DFT results

AgZnVO4 (space group I-4), point defect Vac_Zn, equilibrated with the crystal's decomposition phases
functional: r²SCAN with HSE06 band edges
remark: further charges may be stable
defect formation energy E^f for a mid-gap Fermi level: 1.89 eV

Mg3Se2S (space group Cc), point defect Br_Se, Wyckoff site 4a, (x, y, z) = (0.38, 0.08, 0.13), atomic chemical potentials minimizing the defect formation energy
functional: r²SCAN+rVV10 with HSE06 band edges
defect formation energy E^f for a mid-gap Fermi level: -0.35 eV

YZnAsO (space group P4/nmm), point defect O_As, in the growth regime where the defect forms most readily
functional: r²SCAN with HSE06 band edges
defect formation energy E^f for a mid-gap Fermi level: 2.27 eV

Ca6Bi2AsP (space group P21/c), Pr on Ca's site, site 4e at 0.25 0.69 0.05, in the growth that favours it most
functional: r²SCAN+rVV10 with HSE06 band edges
remark: further charges may be stable
defect formation energy E^f for a mid-gap Fermi level: 0.57 eV

ThOSe (space group P4/nmm), O vacancy, in the growth that favours it most
functional: r²SCAN with HSE06 band edges
remark: further charges may be stable
defect formation energy E^f for a mid-gap Fermi level: -0.53 eV

beta-LiAsSe2, point defect N_Se, Wyckoff site 4a, (x, y, z) = (0.26, 0.29, 0.28), atomic chemical potentials minimizing the defect formation energy
functional: r²SCAN with HSE06 band edges
defect formation energy E^f for a mid-gap Fermi level: 2.54 eV

Mg4Se3S (space group Pmn21), point defect F_S, in the growth regime where the defect forms most readily
functional: r²SCAN+rVV10 with HSE06 band edges
defect formation energy E^f for a mid-gap Fermi level: 0.84 eV

Y2(CN2)3 (space group R-3c), point defect Zr_Y, equilibrated with the crystal's decomposition phases
functional: r²SCAN with HSE06 band edges
defect formation energy E^f for a mid-gap Fermi level: 1.40 eV

Mg2HgCdS4 (space group I-42m), point defect Li_Cd, in the growth regime where the defect forms most readily
functional: r²SCAN with HSE06 band edges
defect formation energy E^f for a mid-gap Fermi level: 0.41 eV

MgCd3O4 (space group P-43m), interstitial H, in the growth that favours it most
functional: r²SCAN with HSE06 band edges
defect formation energy E^f for a mid-gap Fermi level: -0.48 eV

SrSc2F8 (space group C2/m), point defect Li_Sr, in the growth regime where the defect forms most readily
functional: r²SCAN with HSE06 band edges
remark: further charges may be stable
defect formation energy E^f for a mid-gap Fermi level: -0.27 eV

ZnAl2O4 spinel, point defect In_Zn, in the growth regime where the defect forms most readily
functional: r²SCAN with HSE06 band edges
remark: further charges may be stable
defect formation energy E^f for a mid-gap Fermi level: 0.17 eV

BiAsO4 (space group P21/c), point defect V_As, in the growth regime where the defect forms most readily
functional: r²SCAN with HSE06 band edges
defect formation energy E^f for a mid-gap Fermi level: 3.74 eV

chalcopyrite MgSiP2, point defect Si_P, in the growth regime where the defect forms most readily
functional: r²SCAN with HSE06 band edges
defect formation energy E^f for a mid-gap Fermi level: 1.79 eV

Li2O2 (space group C2/m), Cl on O's site, in equilibrium with the phases into which the crystal would decompose
functional: r²SCAN with HSE06 band edges
defect formation energy E^f for a mid-gap Fermi level: 2.46 eV

Zn2SnO4 (space group Cmmm), Li on Zn's site, in the growth that favours it most
functional: r²SCAN with HSE06 band edges
remark: further charges may be stable
defect formation energy E^f for a mid-gap Fermi level: 1.16 eV